DFT results

An In atom (with a share of the trapped electrons; neighbours O at 2.09, 2.20 and 2.22 Å; nearest metal Zn at 2.91 Å; 3.87 Å from the defect) at interstitial H (charge -1; as a hydroxyl; nearest metals Zn at 2.3 Å, Ga at 2.5 Å, Zn at 2.8 Å, Ga at 2.9 Å and Ga at 3.2 Å) in amorphous InGaZnO4 was studied in HSE06 on r2SCAN geometries (remark: such values missed their lab check, which had only other elements; a learned potential made the glass; it may ionize in a larger cell; metals trap two of the electrons, and in HSE06 such forms are almost never as stable as charge +1; includes a lasting rearrangement of the glass), where its quadrupole coupling C_Q of ¹¹⁵In equals 259 MHz and its field-gradient asymmetry η equals 0.28.